Calculated properties

Compound, Method, Remark, Result
"one Rh adatom at the A step of Au(111), the step with a square microfacet", RPBE, "the adatom is metastable, as it's lower once it enters or rearranges the surface", step-foot site energy referenced to the terrace -0.875 eV
Ni(CH₂CHCH₂)₂ on Al-terminated NiAl(100), rev-vdW-DF2, this method missed its lab check on binding energies, "ΔG_ads (harmonic approximation, 200 °C, 10 Pa) -2.30 eV; ΔG_ads (harmonic approximation, 300 °C, 10 Pa) -2.00 eV; ΔG_ads (harmonic approximation, 400 °C, 10 Pa) -1.71 eV"